Computed values

Calculations on the aqueous cleavage of the Si-O bond of Si(C3H7)(OH)2-OSiH3 (a cluster model of a low-k film or a silane's monolayer) by F⁻ (3 further explicit waters, etchant at 1 mol/L, associative path) with ωB97M-V/SMD//B3LYP-D4 (remark: this method missed its lab check) yield an electronic energy of the reactant complex relative to the separated reactants of -52.9 kJ/mol, an electronic energy of the first transition state relative to the separated reactants (Si-F forms) of -23.6 kJ/mol, an electronic energy of the intermediate relative to the separated reactants (adduct) of -40.9 kJ/mol, an electronic energy of the second transition state relative to the separated reactants (Si-O breaks) of -16.9 kJ/mol and an electronic energy of the product complex relative to the separated reactants of -36.2 kJ/mol. With HSE06 on r2SCAN geometries, we obtain for an O atom (bonded to 1 In and 2 Ga; 2.20 Å from the defect) at an O vacancy (charge 0; the missing O was bonded to 2 In and 1 Ga; nearest metals In at 1.7 Å, In at 1.8 Å, Ga at 2.4 Å, Ga at 3.5 Å and In at 3.7 Å) in amorphous InGaZnO4 quenched at 270 K/ps (remark: such values missed their lab check; a learned potential made the glass; includes a lasting rearrangement of the glass) a quadrupole coupling C_Q of ¹⁷O of 5.54 MHz. Calculations on BaTl2 [P63/mmc, No. 194] (r2SCAN structure) with r2SCAN yield a product ρλ of resistivity and mean free path (constant mean free path, along a) of 89.7 ×10⁻¹⁶ Ω m², a product ρλ of resistivity and mean free path (constant mean free path, along c) of 156 ×10⁻¹⁶ Ω m² and a product ρλ of resistivity and mean free path (constant mean free path, from the conductivity's mean over directions) of 105 ×10⁻¹⁶ Ω m². Calculations on the band of the O-H stretch of OH bonded to Si (2 modes per cell) at the reacting site before the step O-H* + SiPh(OMe)3 → O-SiPh(OMe)2* + MeOH on amorphous SiO2 with a surface OH density of 4.1 nm⁻² (1.5 nm² cell) with r2SCAN+rVV10 (remark: not checked against measurements; one small patch, and a learned potential made the glass) yield an infrared intensity (per cell, field normal to the surface) of 65 km/mol. With HSE06+rVV10 on r2SCAN+rVV10 geometries, we obtain for an isolated Pd atom on suspended single-layer h-BN containing a V_B, strained 6% biaxially in tension (where it lands, in a periodic sheet of 71 atoms) a highest filled level relative to the vacuum (on the atom's side) of -5.90 eV and a lowest empty level relative to the vacuum (on the atom's side) of -4.24 eV. Calculations on an O atom (bonded to 1 In and 3 Zn; 3.79 Å from the defect) at interstitial H (charge -1; as a hydroxyl; nearest metals Zn at 2.2 Å, Zn at 2.7 Å, In at 2.7 Å, Zn at 2.7 Å and Zn at 2.8 Å) in non-crystalline In–Ga–Zn oxide with [In]:[Ga]:[Zn] = 1:1:4 with LAK on r2SCAN geometries (remark: such values missed their lab check; a learned potential made the glass; it may ionize in a larger cell; metals trap two of the electrons, and in HSE06 such forms are almost never as stable as charge +1; the sign means little, as η is near 1) yield a quadrupole coupling C_Q of ¹⁷O of -1.71 MHz. Calculations on the reaction Rh(acac)(CO)2(g) + 19/4 O2(g) → Rh(s) + 3 CO2(g) + 4 CO(g) + 7/2 H2O(g) (acac: acetylacetonate) with optB88-vdW//rev-vdW-DF2 (remark: this method missed its lab check, putting depositions too far uphill) yield an electronic reaction energy of -15.87 eV, a reaction free energy with each gas at 1 bar (200 °C) of -19.28 eV, a reaction free energy with each gas at 1 bar (300 °C) of -19.95 eV and a reaction free energy with each gas at 1 bar (400 °C) of -20.62 eV. Calculations on an intermediate of the gas-phase reaction Hf(MeCp)2(CH3)2 + HOSiH2OSiH2OH → Hf(OSiH2OSiH2OH)(MeCp)(CH3)2 + MeCpH (singlet, whose only reacting bonds are the old H-O and the new Hf-O and the new H-C; path: direct proton transfer from the second OH; second reactant: a molecular model of a pair of neighbouring silanols; surface modeled: silica; MeCpH: 1-methylcyclopentadiene) with PW6B95-D3(BJ)//ωB97X-D3(BJ) (remark: not checked against measurements) yield an enthalpy at 298 K relative to the separated reactants of -51.4 kJ/mol. Calculations on an isolated Zr⁰–Sb⁰ atom pair (lowest electronic state found, classical scattering by the repulsive part of the potential, by centre-of-mass energy) with scalar-relativistic PBE0 (remark: not checked against measurements) yield a momentum-transfer cross section (at 100 eV) of 5.48 Å², a momentum-transfer cross section (at 300 eV) of 3.40 Å², a momentum-transfer cross section (at 1000 eV) of 1.87 Å² and a momentum-transfer cross section (at 3000 eV) of 1.00 Å². Calculations on fcc iridium (100) surface with one adsorbed oxygen atom per cell (118 Å² surface cell) with PBEsol + Boltzmann transport (remark: the same calculation in r2SCAN missed its lab check) yield a diffuseness 1 - p of electron scattering (share of drift momentum lost, 0 if specular) of 0.438, an added resistivity times thickness per surface of a thick film of 3.22 μΩ cm nm, a diffuse-scattering cross-section per defect of 20.7 Å² and a rise in resistivity times thickness over the clean surface's, scaled to one defect per nm² of 1.52 μΩ cm nm. Calculations on the reaction SiF2I* → SiF2* + I* on Si-terminated C54-TiSi2(111) with harmonic transition-state theory on optB88-vdW//rev-vdW-DF2 (remark: the same calculation in rev-vdW-DF2 missed its lab check on barriers) yield a log10 of the forward rate constant in s⁻¹ (200 °C) of 11.3, a log10 of the forward rate constant in s⁻¹ (300 °C) of 11.5, a log10 of the forward rate constant in s⁻¹ (400 °C) of 11.6 and a log10 of the backward rate constant in s⁻¹ (300 °C, per site at unit coverages) of 10.6. Calculations on cleavage through a sheet of La on Al sites in the (111) plane of aluminum [Fm-3m, No. 225] (3.63 La per nm² or 1 per 4 primitive cells of the plane, neutral cell, cut between atomic planes 2.30 Å apart) with r2SCAN+rVV10 on r2SCAN geometries (remark: the same calculation in r2SCAN missed its lab check; the guests by themselves already part the crystal) yield a change in the relaxed work of separation per La atom (its segregation energy from the crystal to the new surface, negative if it embrittles) of -1.57 eV and a relative change in the relaxed work of separation (from the pure crystal's) of -41.4 %.